First-principles data

Crystal  Case  Functional  Remark  Energy of segregation from the same kind of site in bulk NiAl to the most stable site (negative if bound) [eV]
Cl substituting for Al at the Σ7 (321)[-111] symmetric tilt grain boundary in CsCl-type NiAl  1.09 solute atoms per nm²  GGA-PBEsol  not checked against measurements  -1.36